Calculated properties

According to LDA, rhombohedral GeSi$_9$ in R3m has a calculated band gap of 0.5 eV.